Calculated properties

alpha-Mg2P2O7 (space group No. 14) by r2SCAN → enthalpy of formation -2.8 eV atom⁻¹
Si3TeO8 (space group No. 5) by HSE06 (remark: doubtful: it includes the strain energy of another functional's geometry) → enthalpy of formation -2.4 eV atom⁻¹
HfZrN2 (hafnium zirconium nitride) (space group No. 59) by PET-OMat-S (machine-learned potential) → enthalpy of formation -1.8 eV atom⁻¹
Pb2Zr3O8 (lead zirconium oxide) (space group No. 12) by LDA (remark: doubtful: it includes the strain energy of another functional's geometry) → enthalpy of formation -3.0 eV atom⁻¹
Hf4TeS (space group No. 187), 50% unlike-species pairs, P-6m2 ordering by PBEsol → enthalpy of formation -0.7 eV atom⁻¹
InB2As3 (space group No. 176) by PET-OMAD-S (machine-learned potential) (remark: doubtful: it includes the strain energy of another functional's geometry) → enthalpy of formation 0.5 eV atom⁻¹
Rh2AlIn (space group P-3m1) by PBEsol → enthalpy of formation -0.7 eV atom⁻¹
Zn2Cd2S2SeTe (space group No. 39) by GAM → enthalpy of formation -0.5 eV atom⁻¹
Co3Pt2PdNi2 intermetallic (space group No. 47) by r2SCAN (remark: doubtful: it includes the strain energy of another functional's geometry) → enthalpy of formation -0.1 eV atom⁻¹
PdAu3Sn6 intermetallic (space group No. 156) by r2SCAN+rVV10 (remark: doubtful: it includes the strain energy of another functional's geometry) → enthalpy of formation -0.2 eV atom⁻¹
AgCu4NiSn2 intermetallic (space group No. 6) by SCAN (remark: doubtful: it includes the strain energy of another functional's geometry) → enthalpy of formation 0.0 eV atom⁻¹
In2S2Se (space group R-3m) by rev-vdW-DF2 → enthalpy of formation -0.6 eV atom⁻¹
Ta5NbSi4 (space group P4/m) by HSE06 (remark: doubtful: it includes the strain energy of another functional's geometry) → enthalpy of formation -0.7 eV atom⁻¹
cubic ZrN by PET-OMat-S (machine-learned potential) → enthalpy of formation -1.8 eV atom⁻¹; vs observed: formation enthalpy = -365.3 kJ/mol (298.15 K)
Sr4Al5Sn intermetallic (space group No. 38) by r2SCAN → enthalpy of formation -0.3 eV atom⁻¹
Na2SeO4 (space group No. 63) by AM05 → enthalpy of formation -1.1 eV atom⁻¹; vs observed: Na2SeO4 (Fddd): formation enthalpy = -254 kcal/mol (298 K)
BaRuPtO6 (barium ruthenium platinum oxide) (space group No. 162) by SevenNet-l3i5 (machine-learned potential) → enthalpy of formation -1.2 eV atom⁻¹
TaTi3C2Si2 (space group No. 25) by r2SCAN → enthalpy of formation -0.4 eV atom⁻¹
Sr3CoC3P2N (space group No. 6) by PBEsol → enthalpy of formation -0.3 eV atom⁻¹
Ta6GaAl intermetallic (space group No. 187) by r2SCAN → enthalpy of formation 0.0 eV atom⁻¹
Y2Cu2Te (space group P-6m2) by PBEsol → enthalpy of formation -0.7 eV atom⁻¹
NbWS2Se2 (space group Pm) by SevenNet-0 (machine-learned potential) (remark: doubtful: it includes the strain energy of another functional's geometry) → enthalpy of formation -0.8 eV atom⁻¹
Sc8Au6CdIn intermetallic (space group No. 12) by PET-OMAD-S (machine-learned potential) → enthalpy of formation -0.7 eV atom⁻¹
Sc4Se3Te3 (space group R-3m) by r2SCAN+rVV10 (remark: doubtful: it includes the strain energy of another functional's geometry) → enthalpy of formation -1.6 eV atom⁻¹
HfTaNbN3 (space group P3m1) by PET-OMat-S (machine-learned potential) → enthalpy of formation -1.2 eV atom⁻¹
Cu2B2SSe3 (space group No. 5), 42% unlike-species pairs, C2 ordering by r2SCAN → enthalpy of formation -0.2 eV atom⁻¹
C12H14N4O6Cd (space group No. 2) by r2SCAN (remark: doubtful: it includes the strain energy of another functional's geometry) → enthalpy of formation -0.4 eV atom⁻¹
La4PdPtN4 (space group Cmmm) by PET-OMat-S (machine-learned potential) → enthalpy of formation -1.3 eV atom⁻¹
Co5Ga3 intermetallic (space group No. 65) by PET-OMat-S (machine-learned potential) → enthalpy of formation -0.2 eV atom⁻¹
Zr2WTi2C5 (zirconium tungsten titanium carbide) (space group No. 166) by PBEsol → enthalpy of formation -0.7 eV atom⁻¹
NbW3S3Se5 (space group No. 156) by HSE06+D3(BJ) (remark: doubtful: it includes the strain energy of another functional's geometry) → enthalpy of formation -0.8 eV atom⁻¹
Cu4Hg2SnGeSe8 (space group No. 38) by MACE-MPA-0 (machine-learned potential) → enthalpy of formation -0.3 eV atom⁻¹